DFT results

- CsNdS4 (cesium neodymium sulfide) in P4/nbm: r²SCAN+rVV10 cell volume per atom 27 Å³/atom
- V-Al compound V7Al in R-3m: r²SCAN cell volume per atom 14 Å³/atom
- YAg3Sc2Se6 (yttrium silver scandium selenide) in C2/m: r²SCAN cell volume per atom 23 Å³/atom
- CsUBS4 in P2_1/m: r²SCAN cell volume per atom 25 Å³/atom
- La-Zn-Al compound LaZn9Al2 in I4_1/amd: r²SCAN cell volume per atom 16 Å³/atom
- CsNaNpF6 in P-31c: r²SCAN+U cell volume per atom 22 Å³/atom
- Zr-W-Mo compound ZrWMo14 in Cmmm: r²SCAN cell volume per atom 16 Å³/atom
- Sr-Cu-In compound SrCu2In2 in C2/m: r²SCAN cell volume per atom 23 Å³/atom
- Cs3EuSb2O6 in P-3m1: r²SCAN cell volume per atom 23 Å³/atom
- CdIn2NpCl8 (cadmium indium neptunium chloride) in P2/m: r²SCAN+rVV10 cell volume per atom 30 Å³/atom
- Ba2Ru2As2N in C2/m: r²SCAN cell volume per atom 22 Å³/atom
- LaCu3Cr4O12 (lanthanum copper chromium oxide) in Im-3: r²SCAN+U cell volume per atom 10 Å³/atom
- B8O in Cm: r²SCAN cell volume per atom 7 Å³/atom
- Nd-Fe-Al compound Nd2Fe15Al2 in R-3m: r²SCAN cell volume per atom 14 Å³/atom
- Sc-Pd-Al compound Sc3PdAl2 in P4/mmm: r²SCAN cell volume per atom 19 Å³/atom
- GaSnS2 (gallium tin sulfide) in I4/mcm: r²SCAN cell volume per atom 24 Å³/atom
- RbTcH2Br8 in C2/m: r²SCAN+rVV10 cell volume per atom 28 Å³/atom
- CsUO3F in P2_1/m: r²SCAN cell volume per atom 19 Å³/atom
- Ca-Sc-Zn compound Ca5ScZn6 in Cmmm: r²SCAN cell volume per atom 23 Å³/atom
- Sc2In3NpSe6 (scandium indium neptunium selenide) in C2/m: r²SCAN+rVV10 cell volume per atom 26 Å³/atom
- BeCr2PaO6 (beryllium chromium protactinium oxide) in P1: r²SCAN+U cell volume per atom 11 Å³/atom
- KNa2AgBr4 (potassium sodium silver bromide) in Cmcm: r²SCAN+rVV10 cell volume per atom 28 Å³/atom
- TaNiTe2 (tantalum nickel telluride) in P3m1: r²SCAN+rVV10 cell volume per atom 24 Å³/atom
- Ba2GaGeAs in Pmmn: r²SCAN+rVV10 cell volume per atom 31 Å³/atom